Calculated properties

Q: What does optB88-vdW//rev-vdW-DF2 give for Si2H6 adsorbate on tetragonal MoSi2(112) (Si termination) precovered with CO at 9.7 nm⁻² (1.24 nm² cell) (remark: the same calculation in rev-vdW-DF2 missed its lab check on clean surfaces; the surface itself rearranges; the layer has a lower arrangement that the search missed; may include a further rebuilding of the surface)?
A: The adsorption energy (negative if bound) is -0.49 eV and the change in adsorption energy from the clean surface (positive if weaker) is -0.03 eV.